compound, symmetry, case, theory, remark, result
Zn_2 cluster on a 1T-HfS2 monolayer, -, "lowest-energy geometry found, no chemical reaction with the support", r²SCAN+rVV10, this method missed its lab check, binding energy per atom against isolated adatoms (positive if bound) 0.22 eV; energy to detach one atom as an isolated adatom 0.43 eV; energy per atom relative to the bulk metal 1.29 eV; binding energy per atom against free atoms (positive if bound) 0.40 eV
"orthorhombic MgZnO2 (Pmc2₁) doped with In at 3.12% of the Mg sites, i.e. 6.6×10²⁰ In per cm³", -, "ordered alloy, periodic dopants in charge state q = 0, undoped lattice parameters from r2SCAN, w/o SOC", r²SCAN, not checked against measurements, "band velocity relative to the undoped band's (corrected for the array's band folding, at the Fermi surface) 0.93; spectral weight kept by the unfolded band (at the Fermi surface) 76 %; share of the band on In (at the Fermi surface) 15 %; share of the band on the replaced atom before doping (at the Fermi surface) 0.3 %"
reaction of Ga(CH3O)(CH3)2 with CH3OH to form Ga(CH3O)2(CH3) and CH4 in the gas phase, -, -, ωB97M-V//ωB97X-D3(BJ), -, reaction enthalpy at 298 K -71.5 kJ/mol; Gibbs energy of reaction at 100 °C and 1 bar -61.2 kJ/mol; Gibbs energy of reaction at 200 °C and 1 bar -57.9 kJ/mol; Gibbs energy of reaction at 300 °C and 1 bar -54.4 kJ/mol; Gibbs energy of reaction at 400 °C and 1 bar -50.8 kJ/mol
tetragonal strontium titanate, -, "Au substituting for Ti, charge 0, spin 1/2, about C1 symmetry, nucleus: Au with 6 O at 1.98 to 2.15 Å, part of the defect and with the most spin", DD-PBE0 on HSE06 geometries, this charge is never the stable one; some of the distortion may be the host's own, net spin on the atom (in its Voronoi cell) 0.419 electrons
"hydroxylated monoclinic HfO2(001), with 7.6 bridging OH per nm², then modified (OH replaced by F: 0.9 per nm²)", -, "recoil ejection of Hf from the surface, kick along the outward normal to the Hf atom, which has 5 Hf-O and 1 Hf-F bonds to the surface and lies 1.75 Å below the highest atom, 1.06 nm² cell at 0 K, one trajectory after a recoil of 17.22 eV, the departing fragment being the kicked atoms with any ligands that hung on them, less any that have broken away", r²SCAN molecular dynamics, "may be off, as the trajectory didn't conserve energy well", force pulling the departing fragment back (at 135.95 fs) -0.39 eV/Å; force pulling the departing fragment back (at 174.29 fs) -0.78 eV/Å; force pulling the departing fragment back (at 211.62 fs) -1.16 eV/Å; force pulling the departing fragment back (at 248.35 fs) 1.18 eV/Å
"Cu-doped ZnSe (F-43m, 6.9×10²⁰ cm⁻³, 3.12% of Zn sites substituted)", -, "periodically repeated neutral dopants, lattice constants fixed at the undoped r2SCAN values, no SOC", r²SCAN, not checked against measurements; its carriers are neither clearly free nor bound; the valence band edge is ill-defined, mean energy of the majority-spin Cu d level in the valence band (above the valence band edge) -0.21 eV; bottom of the majority-spin Cu d level in the valence band (above the valence band edge) -0.52 eV; top of the majority-spin Cu d level in the valence band (above the valence band edge) -0.06 eV; filling of the majority-spin Cu d level in the valence band 100 %; share on Cu of the majority-spin Cu d level in the valence band 33 %
triclinic Ge4SeS3, #2, "Mg substituting for Ge, ordered-alloy cell, site 2i, S coordination number 3, mean interatomic distance to these S atoms 2.44 Å", r²SCAN+rVV10, -, "distance from the Mg atom to its nearest neighbour, S (charge 0) 2.45 Å; displacement of the Mg atom from the lattice site (charge 0) 0.47 Å"
single Fe adatom at a close-packed step of Au(100), -, -, r²SCAN+rVV10, -, distance to the nearest Au atom (at the step's foot) 2.54 Å; Bader charge (at the step's foot) 0.77 e; magnitude of its Hirshfeld spin moment (at the step's foot) 3.43 μB